First-principles data

DFT (LDA) predicts that eta-AuSn₄ in Ccce, no. 68 (relaxed from Aea2) (remark: doubtful: it includes the strain energy of another functional's geometry) has an energy difference ΔE with respect to the Ccce phase of -0.030 meV per atom.